DFT results

KYbSe2 (P63/mmc)
functional: PBEsol
C$_{33}$: 71.54 GPa
C$_{44}$: 24.43 GPa
polycrystalline Poisson's ratio ν (Hill average): 0.240
polycrystalline longitudinal sound velocity: 3.666 km/s
polycrystalline shear wave velocity: 2.144 km/s
Debye temperature (elastic): 235.3 K

InTaNbC (#164)
functional: HSE06
C$_{33}$: 308.1 GPa
C$_{44}$: 124.8 GPa
polycrystalline Poisson's ratio ν (Hill average): 0.238
polycrystalline longitudinal sound velocity: 5.612 km/s
polycrystalline shear wave velocity: 3.289 km/s
Debye temperature (elastic): 435.0 K

WCo2Pt (P4/mmm)
functional: AM05
C$_{33}$: 400.3 GPa
C$_{44}$: 203.2 GPa
polycrystalline Poisson's ratio ν (Hill average): 0.288
polycrystalline longitudinal sound velocity: 5.561 km/s
polycrystalline shear wave velocity: 3.036 km/s
Debye temperature (elastic): 434.7 K

Pd$_{6}$TaSb (#123)
functional: HSE06
C$_{33}$: 233.5 GPa
C$_{44}$: 37.96 GPa
polycrystalline Poisson's ratio ν (Hill average): 0.371
polycrystalline longitudinal sound velocity: 4.480 km/s
polycrystalline shear wave velocity: 2.030 km/s
Debye temperature (elastic): 272.2 K

InGaSSe (P3m1)
functional: rev-vdW-DF2
C$_{33}$: 31.59 GPa
C$_{44}$: 10.86 GPa
polycrystalline Poisson's ratio ν (Hill average): 0.257

Al$_{2}$CaAs$_{2}$ (#194)
functional: PBEsol
C$_{33}$: 111.8 GPa
C$_{44}$: 36.94 GPa
polycrystalline Poisson's ratio ν (Hill average): 0.233
polycrystalline longitudinal sound velocity: 5.723 km/s
polycrystalline shear wave velocity: 3.375 km/s
Debye temperature (elastic): 392.1 K

AuZrMg (#189)
functional: PBEsol
C$_{33}$: 112.5 GPa
C$_{44}$: 68.14 GPa
polycrystalline Poisson's ratio ν (Hill average): 0.366
polycrystalline longitudinal sound velocity: 4.174 km/s
polycrystalline shear wave velocity: 1.917 km/s
Debye temperature (elastic): 239.1 K

Ga$_{3}$Rh$_{2}$Fe (#123)
functional: PBEsol
C$_{33}$: 327.1 GPa
C$_{44}$: 102.4 GPa
polycrystalline Poisson's ratio ν (Hill average): 0.302
polycrystalline longitudinal sound velocity: 5.758 km/s
polycrystalline shear wave velocity: 3.066 km/s
Debye temperature (elastic): 436.4 K

GeSi$_{4}$C$_{4}$Sn (#82)
functional: PBEsol
C$_{33}$: 280.9 GPa
C$_{44}$: 158.5 GPa
polycrystalline Poisson's ratio ν (Hill average): 0.199
calculated Vickers hardness (empirical relation): 18.48 GPa
polycrystalline longitudinal sound velocity: 8.534 km/s
polycrystalline shear wave velocity: 5.234 km/s

BiBaSbO$_{6}$ (#149)
functional: PBEsol
C$_{33}$: 90.17 GPa
C$_{44}$: 31.59 GPa
polycrystalline Poisson's ratio ν (Hill average): 0.315
polycrystalline longitudinal sound velocity: 4.556 km/s
polycrystalline shear wave velocity: 2.366 km/s
Debye temperature (elastic): 309.5 K

MoNb$_{4}$Ge$_{3}$ (#140)
functional: r2SCAN
C$_{33}$: 353.9 GPa
C$_{44}$: 88.70 GPa
polycrystalline Poisson's ratio ν (Hill average): 0.275
polycrystalline longitudinal sound velocity: 6.255 km/s
polycrystalline shear wave velocity: 3.485 km/s
Debye temperature (elastic): 455.7 K

MoCr3Al2C2 (P3m1)
functional: HSE06
C$_{33}$: 389.7 GPa
C$_{44}$: 167.4 GPa
polycrystalline Poisson's ratio ν (Hill average): 0.210
polycrystalline longitudinal sound velocity: 8.400 km/s
polycrystalline shear wave velocity: 5.091 km/s
Debye temperature (elastic): 747.0 K

CuPt$_{12}$Re$_{3}$ (#123)
functional: r2SCAN
C$_{33}$: 373.7 GPa
C$_{44}$: 125.0 GPa
polycrystalline Poisson's ratio ν (Hill average): 0.343
polycrystalline longitudinal sound velocity: 4.511 km/s
polycrystalline shear wave velocity: 2.207 km/s
Debye temperature (elastic): 300.0 K

CdRuBa$_{2}$N (#123)
functional: PBEsol
C$_{33}$: 271.3 GPa
C$_{44}$: 23.63 GPa
polycrystalline Poisson's ratio ν (Hill average): 0.297
polycrystalline longitudinal sound velocity: 3.862 km/s
polycrystalline shear wave velocity: 2.074 km/s
Debye temperature (elastic): 236.0 K

ordered TiS0.5Se0.5Te (R3m, #160)
functional: r2SCAN+rVV10
C$_{33}$: 40.20 GPa
C$_{44}$: 11.34 GPa
polycrystalline Poisson's ratio ν (Hill average): 0.244

Re2IrNi3Ga2 (P-4m2)
functional: LDA
C$_{33}$: 353.5 GPa
C$_{44}$: 103.1 GPa
polycrystalline Poisson's ratio ν (Hill average): 0.384

TiCu$_{2}$MgTe$_{4}$ (#121)
functional: PBEsol
C$_{33}$: 66.66 GPa
C$_{44}$: 11.25 GPa
polycrystalline Poisson's ratio ν (Hill average): 0.400
polycrystalline longitudinal sound velocity: 3.589 km/s
polycrystalline shear wave velocity: 1.464 km/s
Debye temperature (elastic): 162.5 K

Cr$_{8}$N (#136)
functional: PBEsol
C$_{33}$: 492.2 GPa
C$_{44}$: 113.0 GPa
polycrystalline Poisson's ratio ν (Hill average): 0.313
polycrystalline longitudinal sound velocity: 7.728 km/s
polycrystalline shear wave velocity: 4.034 km/s
Debye temperature (elastic): 610.8 K

Ni$_{6}$TiSi (#123)
functional: PBEsol
C$_{33}$: 319.4 GPa
C$_{44}$: 148.9 GPa
polycrystalline Poisson's ratio ν (Hill average): 0.292
polycrystalline longitudinal sound velocity: 6.748 km/s
polycrystalline shear wave velocity: 3.656 km/s
Debye temperature (elastic): 549.3 K

NaScTe2 (P63/mmc)
functional: LDA
C$_{33}$: 65.60 GPa
C$_{44}$: 11.52 GPa
polycrystalline Poisson's ratio ν (Hill average): 0.300
polycrystalline longitudinal sound velocity: 3.613 km/s
polycrystalline shear wave velocity: 1.930 km/s
Debye temperature (elastic): 212.7 K

Ni$_{5}$CoSi$_{3}$ (#119), lattice parameters set to CoPt$_{5}$Si$_{3}$ values
functional: r2SCAN
C$_{33}$: 108.9 GPa
C$_{44}$: 42.78 GPa
polycrystalline Poisson's ratio ν (Hill average): 0.250
polycrystalline longitudinal sound velocity: 4.559 km/s
polycrystalline shear wave velocity: 2.633 km/s
Debye temperature (elastic): 354.7 K

Ca2YO3 (P-3m1)
functional: PBEsol
C$_{33}$: 237.7 GPa
C$_{44}$: 95.87 GPa
polycrystalline Poisson's ratio ν (Hill average): 0.225
polycrystalline longitudinal sound velocity: 7.466 km/s
polycrystalline shear wave velocity: 4.449 km/s
Debye temperature (elastic): 616.6 K

GaKGeO$_{4}$ (#82)
functional: PBEsol+D3(BJ)
C$_{33}$: 58.66 GPa
C$_{44}$: 18.72 GPa
polycrystalline Poisson's ratio ν (Hill average): 0.294
polycrystalline longitudinal sound velocity: 4.671 km/s
polycrystalline shear wave velocity: 2.523 km/s
Debye temperature (elastic): 338.3 K

Zn$_{4}$Rh$_{8}$CdMgSi$_{2}$ (#139)
functional: PBEsol
C$_{33}$: 263.2 GPa
C$_{44}$: 106.8 GPa
polycrystalline Poisson's ratio ν (Hill average): 0.301
polycrystalline longitudinal sound velocity: 5.659 km/s
polycrystalline shear wave velocity: 3.022 km/s
Debye temperature (elastic): 422.9 K

TaMoTiSe$_{6}$ (#156)
functional: rVV10
C$_{33}$: 50.89 GPa
C$_{44}$: 15.58 GPa
polycrystalline Poisson's ratio ν (Hill average): 0.244

BaCaBi (P4/nmm)
functional: r2SCAN
C$_{33}$: 43.93 GPa
C$_{44}$: 6.51 GPa
polycrystalline Poisson's ratio ν (Hill average): 0.291
polycrystalline longitudinal sound velocity: 2.763 km/s
polycrystalline shear wave velocity: 1.499 km/s
Debye temperature (elastic): 146.4 K

Ta7Cr (I4/mmm), on the lattice of V7Cr
functional: PBEsol
C$_{33}$: 732.8 GPa
C$_{44}$: 126.0 GPa
polycrystalline Poisson's ratio ν (Hill average): 0.394
polycrystalline longitudinal sound velocity: 5.785 km/s
polycrystalline shear wave velocity: 2.424 km/s
Debye temperature (elastic): 350.0 K

Y2TeS (P63/mmc)
functional: LDA
C$_{33}$: 151.3 GPa
C$_{44}$: 81.08 GPa
polycrystalline Poisson's ratio ν (Hill average): 0.268
polycrystalline longitudinal sound velocity: 5.129 km/s
polycrystalline shear wave velocity: 2.888 km/s
Debye temperature (elastic): 335.2 K

PbPt$_{5}$Ge (#123)
functional: r2SCAN
C$_{33}$: 260.1 GPa
C$_{44}$: 55.61 GPa
polycrystalline Poisson's ratio ν (Hill average): 0.360
polycrystalline longitudinal sound velocity: 3.938 km/s
polycrystalline shear wave velocity: 1.840 km/s
Debye temperature (elastic): 240.4 K

Hg2MgTe3 (I4/mmm)
functional: PBEsol
C$_{33}$: 78.78 GPa
C$_{44}$: 15.92 GPa
polycrystalline Poisson's ratio ν (Hill average): 0.318
polycrystalline longitudinal sound velocity: 3.174 km/s
polycrystalline shear wave velocity: 1.641 km/s
Debye temperature (elastic): 182.7 K

VCu$_{2}$AgSe$_{4}$ (#111)
functional: PBEsol
C$_{33}$: 63.42 GPa
C$_{44}$: 11.90 GPa
polycrystalline Poisson's ratio ν (Hill average): 0.284
polycrystalline longitudinal sound velocity: 3.274 km/s
polycrystalline shear wave velocity: 1.798 km/s
Debye temperature (elastic): 209.9 K

PdCeAs$_{2}$ (#129)
functional: r2SCAN
C$_{33}$: 152.9 GPa
C$_{44}$: 44.77 GPa
polycrystalline Poisson's ratio ν (Hill average): 0.306
polycrystalline longitudinal sound velocity: 4.469 km/s
polycrystalline shear wave velocity: 2.364 km/s
Debye temperature (elastic): 289.7 K